First-principles data

* Ba₃SrCu₄Sb₄ (space group #12): r2SCAN+SOC average DOS within approximately ±0.4 eV of the Fermi level 0.176 states/eV per atom
* ordered SnS₁.₂₅Te₀.₇₅ (space group #156): optB88-vdW average DOS within approximately ±0.4 eV of the Fermi level 0.385 states/eV per atom
* ZrCoNiGa (space group #44): AM05 average DOS within approximately ±0.4 eV of the Fermi level 0.858 states/eV per atom, largest atomic spin magnetic moment 0.000 μ_B
* TaWNb₂S₈ (space group #156): r2SCAN+rVV10 average DOS within approximately ±0.4 eV of the Fermi level 0.505 states/eV per atom
* ordered CdSe₀.₈Te₀.₂ (space group #87): r²SCAN average DOS within approximately ±0.4 eV of the Fermi level 0.294 states/eV per atom, maximum zone-centre vibrational frequency of the computational cell 160.3 cm⁻¹
* Zr₄CN (space group #65): HSE average DOS within approximately ±0.4 eV of the Fermi level 0.433 states/eV per atom
* SnWPt₂S₄Se₄ (space group #12): LDA average DOS within approximately ±0.4 eV of the Fermi level 0.320 states/eV per atom
* LaLuIr₄B₄N₂ (space group #65): LDA average DOS within approximately ±0.4 eV of the Fermi level 0.191 states/eV per atom